Computed values

| formula | symmetry | case | method | result |
|---|---|---|---|---|
| SrSnO2 | C2/c | - | HSE06 with spin-orbit coupling where it matters, at 300 K | HSE06 density-of-states hole mass m_dh 1.13 m_e |
| rhombohedral Ti3Nb2CN4 | R-3m, #166 | - | r2SCAN | modulus of elasticity in shear 190 GPa; modulus of elasticity 471 GPa |
| monoclinic Tl2PbBiIn3S8 | C2/m, #12 | (11-2)-oriented surface | r2SCAN | surface formation energy 0.21 J m-2 |
| AcAlS3 | Pnma | - | r2SCAN | TDDFT reflectance at 58.4 nm 14.5 %; TDDFT reflectance at 30.4 nm 0.46 %; absorption length at 58.4 nm (TDDFT) 9.4 nm; absorption length at 30.4 nm (TDDFT) 127.9 nm |